We ran SevenNet-l3i5 (machine-learned potential) on Li2CdGeSe2Te2 in C2 and found that its isotropic shear modulus μ (Hill approximation) is 10.50 GPa, its polycrystalline Young's modulus (Hill) is 27.95 GPa, its νH is 0.331, its polycrystalline P-wave velocity is 3.050 km s⁻¹, its S-wave velocity of the polycrystalline material is 1.534 km s⁻¹ and its Debye temperature derived from elastic moduli is 167.7 K.